DFT results

theta-Al₂O₃, pair made of an Al vacancy and substitutional N on the O site (VAl–NO), charge -3, spin 1/2, on the Al site with 4 O at a mean 1.77 Å and the O site with 3 Al at a mean 1.83 Å, about Cs symmetry, nucleus: Al with 6 O at 1.84 to 1.97 Å, part of the defect, 3.87 Å from the atom with the most spin by PBEsol on HSE06 geometries -> quadrupole coupling eQVzz/h of ²⁷Al 5.04 MHz, net spin on the atom (in its Voronoi cell) 0.000 electrons
w-AlN, substitutional Ti on the Al site (TiAl), charge -1, spin 1, about C3v symmetry, nucleus: Al with 4 N at 1.84 to 1.92 Å, 3.22 Å from the atom with the most spin, mean of 3 alike by PBEsol on HSE06 geometries -> quadrupole coupling eQVzz/h of ²⁷Al -5.01 MHz, net spin on the atom (in its Voronoi cell) 0.018 electrons